Computed values

At the r2SCAN level, Au2La3Ni7 (R-3m) shows an average Bader volume of La of 19.9 Å3, an average Bader volume of Ni of 14.2 Å3 and an average Bader volume of Au of 19.4 Å3.
According to r2SCAN+rVV10, Bi5La2Sn (Cmmm) has an average Bader volume of La of 23.8 Å3, an average Bader volume of Sn of 30.3 Å3 and an average Bader volume of Bi of 32.9 Å3.
At the r2SCAN level, AuIn3S8Sn2 (R3m) shows an average Bader volume of Au of 27.0 Å3, an average Bader volume of In of 15.8 Å3, an average Bader volume of Sn of 20.2 Å3 and an average Bader volume of S of 27.0 Å3.
According to r2SCAN, Au2Ga2Sc5 (Cmce) has an average Bader volume of Sc of 12.1 Å3, an average Bader volume of Au of 33.8 Å3 and an average Bader volume of Ga of 28.2 Å3.
At the r2SCAN level, LiAc2NbO6 (P21/c) shows an average Bader volume of Li of 3.1 Å3, an average Bader volume of Ac of 20.6 Å3, an average Bader volume of Nb of 8.6 Å3 and an average Bader volume of O of 13.6 Å3.
At the r2SCAN level, BaCuLaS3 (Pnma) shows an average Bader volume of Ba of 26.0 Å3, an average Bader volume of La of 21.2 Å3, an average Bader volume of Cu of 13.8 Å3 and an average Bader volume of S of 28.8 Å3.
According to r2SCAN+rVV10, BrOPa (C2/m) has an average Bader volume of Pa of 20.7 Å3, an average Bader volume of O of 11.5 Å3 and an average Bader volume of Br of 34.3 Å3.
According to r2SCAN, Na3O4Pd (P2/c) has an average Bader volume of Na of 7.8 Å3, an average Bader volume of Pd of 11.0 Å3 and an average Bader volume of O of 14.5 Å3.
At the r2SCAN level, Rb2Na2CmO4 (C2/m) shows an average Bader volume of Rb of 27.7 Å3, an average Bader volume of Na of 9.4 Å3, a mean atomic basin volume of curium from Bader analysis of 16.7 Å3 and an average Bader volume of O of 18.3 Å3.
At the r2SCAN level, Ca2AuZn3 (Fmmm) shows an average Bader volume of Ca of 14.3 Å3, an average Bader volume of Au of 32.1 Å3 and an average Bader volume of Zn of 23.2 Å3.
At the r2SCAN level, FrO8Ru2 (R-3m) shows an average Bader volume of Fr of 36.9 Å3, an average Bader volume of Ru of 11.6 Å3 and an average Bader volume of O of 18.2 Å3.
At the r2SCAN level, YTi (Pbcm) shows an average Bader volume of Y of 24.2 Å3 and an average Bader volume of Ti of 27.2 Å3.
According to r2SCAN, CdCs4Ge2O7 (P-1) has an average Bader volume of Cs of 36.3 Å3, an average Bader volume of Cd of 21.7 Å3, an average Bader volume of Ge of 8.2 Å3 and an average Bader volume of O of 18.3 Å3.
According to r2SCAN, Ca2GaNi4Sn3 (P-4m2) has an average Bader volume of Ca of 14.1 Å3, an average Bader volume of Ni of 17.5 Å3, an average Bader volume of Ga of 18.5 Å3 and an average Bader volume of Sn of 24.1 Å3.
At the r2SCAN level, VPt6Au (P4/mmm) shows an average Bader volume of V of 8.8 Å3, an average Bader volume of Pt of 16.2 Å3 and an average Bader volume of Au of 15.9 Å3.
At the r2SCAN+rVV10 level, P2RbS6Sc (Fdd2) shows an average Bader volume of Rb of 27.7 Å3, an average Bader volume of Sc of 10.3 Å3, an average Bader volume of P of 11.4 Å3 and an average Bader volume of S of 33.5 Å3.